First-principles data

an isolated pair of neutral Ca and Rb atoms (lowest electronic state found, the interaction energy over the bare nuclei's repulsion) was studied in scalar-relativistic r²SCAN (remark: not checked against measurements), where its V(r)/[Z₁Z₂e²/(4πε₀r)] at a separation of 0.6 Å equals 0.0434, its V(r)/[Z₁Z₂e²/(4πε₀r)] at a separation of 0.7 Å equals 0.0319, its V(r)/[Z₁Z₂e²/(4πε₀r)] at a separation of 0.8 Å equals 0.0239, its V(r)/[Z₁Z₂e²/(4πε₀r)] at a separation of 0.9 Å equals 0.0179, its V(r)/[Z₁Z₂e²/(4πε₀r)] at a separation of 1 Å equals 0.0132 and its V(r)/[Z₁Z₂e²/(4πε₀r)] at a separation of 1.1 Å equals 0.0101.
a neutral Sc atom interacting with a neutral Tc atom in vacuum (interaction energy as a fraction of the bare internuclear repulsion, lowest state identified) was studied in scalar-relativistic r²SCAN (remark: not checked against measurements), where its V(r)/[Z₁Z₂e²/(4πε₀r)] at a separation of 0.6 Å equals 0.0410, its V(r)/[Z₁Z₂e²/(4πε₀r)] at a separation of 0.7 Å equals 0.0281 and its V(r)/[Z₁Z₂e²/(4πε₀r)] at a separation of 0.8 Å equals 0.0185.
Within scalar-relativistic r²SCAN, an isolated pair of neutral N and Re atoms (lowest electronic state found, the interaction energy over the bare nuclei's repulsion) (remark: not checked against measurements) is found to have a V(r)/[Z₁Z₂e²/(4πε₀r)] at a separation of 0.5 Å of 0.0517, a V(r)/[Z₁Z₂e²/(4πε₀r)] at a separation of 0.6 Å of 0.0341 and a V(r)/[Z₁Z₂e²/(4πε₀r)] at a separation of 0.7 Å of 0.0222.
a neutral Fe atom interacting with a neutral Ta atom in vacuum (interaction energy as a fraction of the bare internuclear repulsion, lowest state identified) was studied in scalar-relativistic r²SCAN (remark: not checked against measurements; lacks spin-orbit coupling, which matters here), where its V(r)/[Z₁Z₂e²/(4πε₀r)] at a separation of 1 Å equals 0.00437, its V(r)/[Z₁Z₂e²/(4πε₀r)] at a separation of 1.1 Å equals 0.00274, its V(r)/[Z₁Z₂e²/(4πε₀r)] at a separation of 1.2 Å equals 0.00165, its V(r)/[Z₁Z₂e²/(4πε₀r)] at a separation of 1.3 Å equals 0.000933, its V(r)/[Z₁Z₂e²/(4πε₀r)] at a separation of 1.4 Å equals 0.000462 and its V(r)/[Z₁Z₂e²/(4πε₀r)] at a separation of 1.5 Å equals 0.000167.
an isolated pair of neutral P and Ti atoms (lowest electronic state found, the interaction energy over the bare nuclei's repulsion) was studied in scalar-relativistic r²SCAN (remark: not checked against measurements; r2SCAN's free Ti atom has a configuration that isn't the lowest in CCSD(T)), where its V(r)/[Z₁Z₂e²/(4πε₀r)] at a separation of 0.8 Å equals 0.0309, its V(r)/[Z₁Z₂e²/(4πε₀r)] at a separation of 0.9 Å equals 0.0215, its V(r)/[Z₁Z₂e²/(4πε₀r)] at a separation of 1 Å equals 0.0146, its V(r)/[Z₁Z₂e²/(4πε₀r)] at a separation of 1.1 Å equals 0.00996, its V(r)/[Z₁Z₂e²/(4πε₀r)] at a separation of 1.2 Å equals 0.00688 and its V(r)/[Z₁Z₂e²/(4πε₀r)] at a separation of 1.3 Å equals 0.00460.
an isolated pair of neutral Sc and Te atoms (lowest electronic state found, the interaction energy over the bare nuclei's repulsion) was studied in scalar-relativistic r²SCAN (remark: not checked against measurements), where its V(r)/[Z₁Z₂e²/(4πε₀r)] at a separation of 0.25 Å equals 0.177, its V(r)/[Z₁Z₂e²/(4πε₀r)] at a separation of 0.3 Å equals 0.138, its V(r)/[Z₁Z₂e²/(4πε₀r)] at a separation of 0.35 Å equals 0.108, its V(r)/[Z₁Z₂e²/(4πε₀r)] at a separation of 0.4 Å equals 0.0870, its V(r)/[Z₁Z₂e²/(4πε₀r)] at a separation of 0.45 Å equals 0.0712 and its V(r)/[Z₁Z₂e²/(4πε₀r)] at a separation of 0.5 Å equals 0.0591.
a neutral F atom interacting with a neutral Br atom in vacuum (interaction energy as a fraction of the bare internuclear repulsion, lowest state identified) was studied in scalar-relativistic r²SCAN (remark: not checked against measurements), where its V(r)/[Z₁Z₂e²/(4πε₀r)] at a separation of 1 Å equals 0.00897, its V(r)/[Z₁Z₂e²/(4πε₀r)] at a separation of 1.1 Å equals 0.00529, its V(r)/[Z₁Z₂e²/(4πε₀r)] at a separation of 1.2 Å equals 0.00286, its V(r)/[Z₁Z₂e²/(4πε₀r)] at a separation of 1.3 Å equals 0.00127, its V(r)/[Z₁Z₂e²/(4πε₀r)] at a separation of 1.4 Å equals 0.000243 and its V(r)/[Z₁Z₂e²/(4πε₀r)] at a separation of 1.5 Å equals -0.000407.
Within scalar-relativistic r²SCAN, an isolated pair of neutral Br and Rb atoms (lowest electronic state found, the interaction energy over the bare nuclei's repulsion) (remark: not checked against measurements) is found to have a V(r)/[Z₁Z₂e²/(4πε₀r)] at a separation of 1.3 Å of 0.00400, a V(r)/[Z₁Z₂e²/(4πε₀r)] at a separation of 1.4 Å of 0.00304, a V(r)/[Z₁Z₂e²/(4πε₀r)] at a separation of 1.5 Å of 0.00230, a V(r)/[Z₁Z₂e²/(4πε₀r)] at a separation of 1.6 Å of 0.00175, a V(r)/[Z₁Z₂e²/(4πε₀r)] at a separation of 1.8 Å of 0.000856 and a V(r)/[Z₁Z₂e²/(4πε₀r)] at a separation of 2 Å of 0.000268.
a neutral Ar atom interacting with a neutral Au atom in vacuum (interaction energy as a fraction of the bare internuclear repulsion, lowest state identified) was studied in scalar-relativistic r²SCAN (remark: not checked against measurements), where its V(r)/[Z₁Z₂e²/(4πε₀r)] at a separation of 2.2 Å equals 9.16e-05, its V(r)/[Z₁Z₂e²/(4πε₀r)] at a separation of 2.4 Å equals 4.27e-05, its V(r)/[Z₁Z₂e²/(4πε₀r)] at a separation of 2.6 Å equals 1.87e-05, its V(r)/[Z₁Z₂e²/(4πε₀r)] at a separation of 2.8 Å equals 6.14e-06 and its V(r)/[Z₁Z₂e²/(4πε₀r)] at a separation of 3 Å equals -5.7e-07.
Within scalar-relativistic r²SCAN, a neutral F atom interacting with a neutral Rh atom in vacuum (interaction energy as a fraction of the bare internuclear repulsion, lowest state identified) (remark: not checked against measurements) is found to have a V(r)/[Z₁Z₂e²/(4πε₀r)] at a separation of 1.1 Å of 0.00541, a V(r)/[Z₁Z₂e²/(4πε₀r)] at a separation of 1.2 Å of 0.00317, a V(r)/[Z₁Z₂e²/(4πε₀r)] at a separation of 1.3 Å of 0.00161, a V(r)/[Z₁Z₂e²/(4πε₀r)] at a separation of 1.4 Å of 0.000531, a V(r)/[Z₁Z₂e²/(4πε₀r)] at a separation of 1.5 Å of -0.000208 and a V(r)/[Z₁Z₂e²/(4πε₀r)] at a separation of 1.6 Å of -0.000703.
Within scalar-relativistic r²SCAN, a neutral S atom interacting with a neutral Mo atom in vacuum (interaction energy as a fraction of the bare internuclear repulsion, lowest state identified) (remark: not checked against measurements) is found to have a V(r)/[Z₁Z₂e²/(4πε₀r)] at a separation of 0.2 Å of 0.249, a V(r)/[Z₁Z₂e²/(4πε₀r)] at a separation of 0.25 Å of 0.190, a V(r)/[Z₁Z₂e²/(4πε₀r)] at a separation of 0.3 Å of 0.150, a V(r)/[Z₁Z₂e²/(4πε₀r)] at a separation of 0.35 Å of 0.122, a V(r)/[Z₁Z₂e²/(4πε₀r)] at a separation of 0.4 Å of 0.0991 and a V(r)/[Z₁Z₂e²/(4πε₀r)] at a separation of 0.45 Å of 0.0794.
Within scalar-relativistic r²SCAN, an isolated pair of neutral He and B atoms (lowest electronic state found, the interaction energy over the bare nuclei's repulsion) (remark: not checked against measurements) is found to have a V(r)/[Z₁Z₂e²/(4πε₀r)] at a separation of 0.25 Å of 0.376, a V(r)/[Z₁Z₂e²/(4πε₀r)] at a separation of 0.3 Å of 0.318, a V(r)/[Z₁Z₂e²/(4πε₀r)] at a separation of 0.35 Å of 0.266, a V(r)/[Z₁Z₂e²/(4πε₀r)] at a separation of 0.4 Å of 0.220, a V(r)/[Z₁Z₂e²/(4πε₀r)] at a separation of 0.45 Å of 0.181 and a V(r)/[Z₁Z₂e²/(4πε₀r)] at a separation of 0.5 Å of 0.148.
Within scalar-relativistic r²SCAN, a neutral Kr atom interacting with a neutral Sr atom in vacuum (interaction energy as a fraction of the bare internuclear repulsion, lowest state identified) (remark: not checked against measurements) is found to have a V(r)/[Z₁Z₂e²/(4πε₀r)] at a separation of 3.5 Å of 2.44e-05, a V(r)/[Z₁Z₂e²/(4πε₀r)] at a separation of 3.75 Å of 1.66e-05 and a V(r)/[Z₁Z₂e²/(4πε₀r)] at a separation of 4 Å of 1.08e-05.
Within scalar-relativistic r²SCAN, a neutral Li atom interacting with a neutral F atom in vacuum (interaction energy as a fraction of the bare internuclear repulsion, lowest state identified) (remark: not checked against measurements) is found to have a V(r)/[Z₁Z₂e²/(4πε₀r)] at a separation of 0.05 Å of 0.733, a V(r)/[Z₁Z₂e²/(4πε₀r)] at a separation of 0.07 Å of 0.660, a V(r)/[Z₁Z₂e²/(4πε₀r)] at a separation of 0.1 Å of 0.572, a V(r)/[Z₁Z₂e²/(4πε₀r)] at a separation of 0.125 Å of 0.509, a V(r)/[Z₁Z₂e²/(4πε₀r)] at a separation of 0.15 Å of 0.452 and a V(r)/[Z₁Z₂e²/(4πε₀r)] at a separation of 0.2 Å of 0.355.
Within scalar-relativistic r²SCAN, a neutral Y atom interacting with a neutral Nb atom in vacuum (interaction energy as a fraction of the bare internuclear repulsion, lowest state identified) (remark: not checked against measurements) is found to have a V(r)/[Z₁Z₂e²/(4πε₀r)] at a separation of 0.8 Å of 0.0171, a V(r)/[Z₁Z₂e²/(4πε₀r)] at a separation of 0.9 Å of 0.0121, a V(r)/[Z₁Z₂e²/(4πε₀r)] at a separation of 1 Å of 0.00856, a V(r)/[Z₁Z₂e²/(4πε₀r)] at a separation of 1.1 Å of 0.00596, a V(r)/[Z₁Z₂e²/(4πε₀r)] at a separation of 1.2 Å of 0.00414 and a V(r)/[Z₁Z₂e²/(4πε₀r)] at a separation of 1.3 Å of 0.00284.
a neutral C atom interacting with a neutral Tl atom in vacuum (interaction energy as a fraction of the bare internuclear repulsion, lowest state identified) was studied in scalar-relativistic r²SCAN (remark: not checked against measurements; lacks spin-orbit coupling, which matters here), where its V(r)/[Z₁Z₂e²/(4πε₀r)] at a separation of 1.4 Å equals 0.00153, its V(r)/[Z₁Z₂e²/(4πε₀r)] at a separation of 1.5 Å equals 0.000841, its V(r)/[Z₁Z₂e²/(4πε₀r)] at a separation of 1.6 Å equals 0.000361, its V(r)/[Z₁Z₂e²/(4πε₀r)] at a separation of 1.8 Å equals -0.000324 and its V(r)/[Z₁Z₂e²/(4πε₀r)] at a separation of 2 Å equals -0.000721.
Within scalar-relativistic r²SCAN, an isolated pair of neutral Sn and Lu atoms (lowest electronic state found, the interaction energy over the bare nuclei's repulsion) (remark: not checked against measurements) is found to have a V(r)/[Z₁Z₂e²/(4πε₀r)] at a separation of 0.9 Å of 0.00741, a V(r)/[Z₁Z₂e²/(4πε₀r)] at a separation of 1 Å of 0.00520, a V(r)/[Z₁Z₂e²/(4πε₀r)] at a separation of 1.1 Å of 0.00373, a V(r)/[Z₁Z₂e²/(4πε₀r)] at a separation of 1.2 Å of 0.00269, a V(r)/[Z₁Z₂e²/(4πε₀r)] at a separation of 1.3 Å of 0.00194 and a V(r)/[Z₁Z₂e²/(4πε₀r)] at a separation of 1.4 Å of 0.00139.
Within scalar-relativistic r²SCAN, a neutral Cl atom interacting with a neutral Ar atom in vacuum (interaction energy as a fraction of the bare internuclear repulsion, lowest state identified) (remark: not checked against measurements) is found to have a V(r)/[Z₁Z₂e²/(4πε₀r)] at a separation of 2.8 Å of -1.15e-07 and a V(r)/[Z₁Z₂e²/(4πε₀r)] at a separation of 3 Å of -2.06e-05.
a neutral Cu atom interacting with a neutral Br atom in vacuum (interaction energy as a fraction of the bare internuclear repulsion, lowest state identified) was studied in scalar-relativistic r²SCAN (remark: not checked against measurements), where its V(r)/[Z₁Z₂e²/(4πε₀r)] at a separation of 2 Å equals -0.000456.
a neutral Si atom interacting with a neutral In atom in vacuum (interaction energy as a fraction of the bare internuclear repulsion, lowest state identified) was studied in scalar-relativistic r²SCAN (remark: not checked against measurements), where its V(r)/[Z₁Z₂e²/(4πε₀r)] at a separation of 1.2 Å equals 0.00554, its V(r)/[Z₁Z₂e²/(4πε₀r)] at a separation of 1.3 Å equals 0.00399, its V(r)/[Z₁Z₂e²/(4πε₀r)] at a separation of 1.4 Å equals 0.00285, its V(r)/[Z₁Z₂e²/(4πε₀r)] at a separation of 1.5 Å equals 0.00200, its V(r)/[Z₁Z₂e²/(4πε₀r)] at a separation of 1.6 Å equals 0.00135 and its V(r)/[Z₁Z₂e²/(4πε₀r)] at a separation of 1.8 Å equals 0.000477.
a neutral Ca atom interacting with a neutral Pd atom in vacuum (interaction energy as a fraction of the bare internuclear repulsion, lowest state identified) was studied in scalar-relativistic r²SCAN (remark: not checked against measurements), where its V(r)/[Z₁Z₂e²/(4πε₀r)] at a separation of 1.2 Å equals 0.00399, its V(r)/[Z₁Z₂e²/(4πε₀r)] at a separation of 1.3 Å equals 0.00262, its V(r)/[Z₁Z₂e²/(4πε₀r)] at a separation of 1.4 Å equals 0.00165, its V(r)/[Z₁Z₂e²/(4πε₀r)] at a separation of 1.5 Å equals 0.000958, its V(r)/[Z₁Z₂e²/(4πε₀r)] at a separation of 1.6 Å equals 0.000477 and its V(r)/[Z₁Z₂e²/(4πε₀r)] at a separation of 1.8 Å equals -8.38e-05.
a neutral He atom interacting with a neutral Na atom in vacuum (interaction energy as a fraction of the bare internuclear repulsion, lowest state identified) was studied in scalar-relativistic r²SCAN (remark: not checked against measurements), where its V(r)/[Z₁Z₂e²/(4πε₀r)] at a separation of 2 Å equals 0.00208, its V(r)/[Z₁Z₂e²/(4πε₀r)] at a separation of 2.2 Å equals 0.00162, its V(r)/[Z₁Z₂e²/(4πε₀r)] at a separation of 2.4 Å equals 0.00131, its V(r)/[Z₁Z₂e²/(4πε₀r)] at a separation of 2.6 Å equals 0.00107, its V(r)/[Z₁Z₂e²/(4πε₀r)] at a separation of 2.8 Å equals 0.000863 and its V(r)/[Z₁Z₂e²/(4πε₀r)] at a separation of 3 Å equals 0.000680.
Within scalar-relativistic r²SCAN, a neutral Cl atom interacting with a neutral Zr atom in vacuum (interaction energy as a fraction of the bare internuclear repulsion, lowest state identified) (remark: not checked against measurements; r2SCAN's free Zr atom has a configuration that isn't the lowest in CCSD(T)) is found to have a V(r)/[Z₁Z₂e²/(4πε₀r)] at a separation of 1.5 Å of 0.00187, a V(r)/[Z₁Z₂e²/(4πε₀r)] at a separation of 1.6 Å of 0.00102, a V(r)/[Z₁Z₂e²/(4πε₀r)] at a separation of 1.8 Å of -0.000111 and a V(r)/[Z₁Z₂e²/(4πε₀r)] at a separation of 2 Å of -0.000735.
a neutral As atom interacting with a neutral Pt atom in vacuum (interaction energy as a fraction of the bare internuclear repulsion, lowest state identified) was studied in scalar-relativistic r²SCAN (remark: not checked against measurements), where its V(r)/[Z₁Z₂e²/(4πε₀r)] at a separation of 0.35 Å equals 0.0834, its V(r)/[Z₁Z₂e²/(4πε₀r)] at a separation of 0.4 Å equals 0.0654, its V(r)/[Z₁Z₂e²/(4πε₀r)] at a separation of 0.45 Å equals 0.0519, its V(r)/[Z₁Z₂e²/(4πε₀r)] at a separation of 0.5 Å equals 0.0413, its V(r)/[Z₁Z₂e²/(4πε₀r)] at a separation of 0.6 Å equals 0.0259 and its V(r)/[Z₁Z₂e²/(4πε₀r)] at a separation of 0.7 Å equals 0.0169.
a neutral Be atom interacting with a neutral Cu atom in vacuum (interaction energy as a fraction of the bare internuclear repulsion, lowest state identified) was studied in scalar-relativistic r²SCAN (remark: not checked against measurements), where its V(r)/[Z₁Z₂e²/(4πε₀r)] at a separation of 0.1 Å equals 0.495, its V(r)/[Z₁Z₂e²/(4πε₀r)] at a separation of 0.125 Å equals 0.431, its V(r)/[Z₁Z₂e²/(4πε₀r)] at a separation of 0.15 Å equals 0.377, its V(r)/[Z₁Z₂e²/(4πε₀r)] at a separation of 0.2 Å equals 0.288, its V(r)/[Z₁Z₂e²/(4πε₀r)] at a separation of 0.25 Å equals 0.220 and its V(r)/[Z₁Z₂e²/(4πε₀r)] at a separation of 0.3 Å equals 0.172.
an isolated pair of neutral Ni and Nb atoms (lowest electronic state found, the interaction energy over the bare nuclei's repulsion) was studied in scalar-relativistic r²SCAN (remark: not checked against measurements), where its V(r)/[Z₁Z₂e²/(4πε₀r)] at a separation of 2 Å equals -0.000273.
an isolated pair of neutral Sc and Xe atoms (lowest electronic state found, the interaction energy over the bare nuclei's repulsion) was studied in scalar-relativistic r²SCAN (remark: not checked against measurements), where its V(r)/[Z₁Z₂e²/(4πε₀r)] at a separation of 1.2 Å equals 0.00665, its V(r)/[Z₁Z₂e²/(4πε₀r)] at a separation of 1.3 Å equals 0.00512, its V(r)/[Z₁Z₂e²/(4πε₀r)] at a separation of 1.4 Å equals 0.00394, its V(r)/[Z₁Z₂e²/(4πε₀r)] at a separation of 1.5 Å equals 0.00301, its V(r)/[Z₁Z₂e²/(4πε₀r)] at a separation of 1.6 Å equals 0.00229 and its V(r)/[Z₁Z₂e²/(4πε₀r)] at a separation of 1.8 Å equals 0.00131.
a neutral N atom interacting with a neutral Rh atom in vacuum (interaction energy as a fraction of the bare internuclear repulsion, lowest state identified) was studied in scalar-relativistic r²SCAN (remark: not checked against measurements), where its V(r)/[Z₁Z₂e²/(4πε₀r)] at a separation of 1 Å equals 0.00643, its V(r)/[Z₁Z₂e²/(4πε₀r)] at a separation of 1.1 Å equals 0.00343, its V(r)/[Z₁Z₂e²/(4πε₀r)] at a separation of 1.2 Å equals 0.00146, its V(r)/[Z₁Z₂e²/(4πε₀r)] at a separation of 1.3 Å equals 0.000197, its V(r)/[Z₁Z₂e²/(4πε₀r)] at a separation of 1.4 Å equals -0.000596 and its V(r)/[Z₁Z₂e²/(4πε₀r)] at a separation of 1.5 Å equals -0.00108.
Within scalar-relativistic r²SCAN, a neutral Ge atom interacting with a neutral Ta atom in vacuum (interaction energy as a fraction of the bare internuclear repulsion, lowest state identified) (remark: not checked against measurements; lacks spin-orbit coupling, which matters here) is found to have a V(r)/[Z₁Z₂e²/(4πε₀r)] at a separation of 1.6 Å of 0.000470, a V(r)/[Z₁Z₂e²/(4πε₀r)] at a separation of 1.8 Å of 9.67e-05, a V(r)/[Z₁Z₂e²/(4πε₀r)] at a separation of 2 Å of -8.74e-05 and a V(r)/[Z₁Z₂e²/(4πε₀r)] at a separation of 2.2 Å of -0.000178.
a neutral F atom interacting with a neutral Na atom in vacuum (interaction energy as a fraction of the bare internuclear repulsion, lowest state identified) was studied in scalar-relativistic r²SCAN (remark: not checked against measurements), where its V(r)/[Z₁Z₂e²/(4πε₀r)] at a separation of 0.35 Å equals 0.177, its V(r)/[Z₁Z₂e²/(4πε₀r)] at a separation of 0.4 Å equals 0.142, its V(r)/[Z₁Z₂e²/(4πε₀r)] at a separation of 0.45 Å equals 0.114, its V(r)/[Z₁Z₂e²/(4πε₀r)] at a separation of 0.5 Å equals 0.0917, its V(r)/[Z₁Z₂e²/(4πε₀r)] at a separation of 0.6 Å equals 0.0615 and its V(r)/[Z₁Z₂e²/(4πε₀r)] at a separation of 0.7 Å equals 0.0435.
Within scalar-relativistic r²SCAN, a neutral Ti atom interacting with a neutral Bi atom in vacuum (interaction energy as a fraction of the bare internuclear repulsion, lowest state identified) (remark: not checked against measurements; r2SCAN's free Ti atom has a configuration that isn't the lowest in CCSD(T); lacks spin-orbit coupling, which matters here) is found to have a V(r)/[Z₁Z₂e²/(4πε₀r)] at a separation of 1.8 Å of 0.000478, a V(r)/[Z₁Z₂e²/(4πε₀r)] at a separation of 2 Å of 0.000145, a V(r)/[Z₁Z₂e²/(4πε₀r)] at a separation of 2.2 Å of -4.23e-05 and a V(r)/[Z₁Z₂e²/(4πε₀r)] at a separation of 2.4 Å of -0.000137.
a neutral Ar atom interacting with a neutral Xe atom in vacuum (interaction energy as a fraction of the bare internuclear repulsion, lowest state identified) was studied in scalar-relativistic r²SCAN (remark: this method missed its lab check on noble gases' repulsion below 80 eV), where its V(r)/[Z₁Z₂e²/(4πε₀r)] at a separation of 2 Å equals 0.00127, its V(r)/[Z₁Z₂e²/(4πε₀r)] at a separation of 2.2 Å equals 0.000783, its V(r)/[Z₁Z₂e²/(4πε₀r)] at a separation of 2.4 Å equals 0.000467, its V(r)/[Z₁Z₂e²/(4πε₀r)] at a separation of 2.6 Å equals 0.000269, its V(r)/[Z₁Z₂e²/(4πε₀r)] at a separation of 2.8 Å equals 0.000150 and its V(r)/[Z₁Z₂e²/(4πε₀r)] at a separation of 3 Å equals 7.96e-05.